With optB86b-vdW, we obtain for the (11-20) surface of ZnGePAs (R3m) (8.0 Å slab) (remark: doubtful: it includes the strain energy of another functional's geometry) a surface energy of 0.65 J/m².
Calculations on the (11-20) surface of ordered In0.5Al0.5N (P3m1) (8.3 Å slab) with DFT (PBE) yield a surface energy of 1.29 J/m².
With DFT (PBE), we obtain for the (11-20) surface of ordered Mg0.25Cd0.25Zn0.5S (P3m1) (7.8 Å slab) (remark: doubtful: it includes the strain energy of another functional's geometry) a surface energy of 0.40 J/m².
Calculations on the (100) surface of CaGaN (P4/nmm) (7.1 Å film) with PET-MAD-S 1.6 (machine-learned potential) yield a surface energy of 1.12 J/m².
Calculations on the (100) surface of laurionite-type HPbOBr (10.9 Å slab) with DFT-LDA (remark: doubtful: it includes the strain energy of another functional's geometry) yield a surface energy of 0.42 J/m².
Calculations on the (100) surface of ZrSiS (P4/nmm) (8.8 Å film) with DFT (PBEsol) yield a surface energy of 1.84 J/m².
With r²SCAN+D3(BJ), we obtain for the (110) surface of aluminum nitride (AlN) (F-43m) (12.4 Å slab) (remark: doubtful: it includes the strain energy of another functional's geometry) a surface energy of 2.80 J/m².
In the lab, SiO2 (amorphous) shows a mean surface energy of 0.259 J/m² (296 K, heat of solution). With MACE-MPA-0 (machine-learned potential), we obtain for the (110) surface of SiO2 (I-4) (18.8 Å film) (remark: doubtful) a surface energy of 1.56 J/m².
With PW91, we obtain for the (11-20) surface of Cd3SeTe2 (P3m1) (8.9 Å film) (remark: doubtful: it includes the strain energy of another functional's geometry) a surface energy of 0.17 J/m².
Calculations on the (001) surface of PtSn4 (Ccce) (9.6 Å slab) with PET-MAD-S 1.6 (machine-learned potential) yield a surface energy of 0.60 J/m².
Calculations on the (10-10) surface of wurtzite cadmium selenide (14.9 Å slab) with bond-order (force field) yield a surface energy of 0.64 J/m².
Calculations on the (10-10) surface of Mg2SnS3 (P-3m1) (13.1 Å slab) with DFT (PBEsol) yield a surface energy of 0.78 J/m².
Calculations on the (100) surface of C54 TiGe2 (Fddd) (5.0 Å film) with DFT (PBE) (remark: doubtful: it includes the strain energy of another functional's geometry) yield a surface energy of 1.40 J/m².
With EAM (force field), we obtain for the (110) surface of CoNi2Cu (Pmm2) (8.0 Å slab) a surface energy of 1.73 J/m².
With PET-OMAD-S (machine-learned potential), we obtain for the (100) surface of ordered In0.2Ga0.4Al0.4As (I-4m2) (6.1 Å slab) a surface energy of 0.68 J/m².
Calculations on the (110) surface of SnS2 (I-42d) (5.7 Å film) with RPBE+D3 (remark: doubtful: it includes the strain energy of another functional's geometry) yield a surface energy of 0.42 J/m².